Formula; Symmetry; System; Functional; Result
CoNi2; P-3m1; double counting: fixed, kelvin: 600; r2SCAN+DMFT at 600 K with a fixed double counting, paramagnetic; E_g (DMFT, paramagnetic) 0.0 eV
Mn3Fe2Ge3; P63/mcm; double counting: fixed, kelvin: 600; r2SCAN+DMFT at 600 K with a fixed double counting, paramagnetic; "E_g (DMFT, paramagnetic) 0.0 eV; maximum single-axis long-lived local moment of the paramagnetic phase from DMFT 2.95 Bohr magnetons; largest DMFT instantaneous on-site magnetic moment (z component) 3.26 Bohr magnetons"
RuReSiO8; C2221; double counting: following, kelvin: 600; r2SCAN+DMFT at 600 K, paramagnetic; "E_g (DMFT, paramagnetic) 0.0 eV; maximum single-axis long-lived local moment of the paramagnetic phase from DMFT 1.81 Bohr magnetons; largest DMFT instantaneous on-site magnetic moment (z component) 2.28 Bohr magnetons"
BaTi4O6; P4/mmm; double counting: following, kelvin: 600; r2SCAN+DMFT at 600 K, paramagnetic; "E_g (DMFT, paramagnetic) 0.0 eV; DMFT mass renormalization 1.31"